Calculated properties

Task: estimate the r2SCAN + SOC result for SnN2F4 (P-1).
Answer: valence-band spin-splitting energy 0.00 meV, α (VB spin splitting) 0.00 eV Å, magnitude of the conduction-band spin splitting 0.00 meV and spin-splitting coefficient α for conduction electrons 0.00 eV Å

Task: estimate the r2SCAN + SOC result for ordered Rb0.5K0.5SnAs (P3m1).
Answer: valence-band spin-splitting energy 56 meV, magnitude of the conduction-band spin splitting 10 meV and spin-splitting coefficient α for conduction electrons 0.63 eV Å

Task: estimate the r2SCAN + SOC result for KInTe2 (I4/mcm).
Answer: valence-band spin-splitting energy 0.00 meV, α (VB spin splitting) 0.00 eV Å, magnitude of the conduction-band spin splitting 0.00 meV and spin-splitting coefficient α for conduction electrons 0.00 eV Å

Task: estimate the r2SCAN + SOC result for CsI2 (I4/mmm).
Answer: valence-band spin-splitting energy 0.00 meV, α (VB spin splitting) 0.00 eV Å, magnitude of the conduction-band spin splitting 0.00 meV and spin-splitting coefficient α for conduction electrons 0.00 eV Å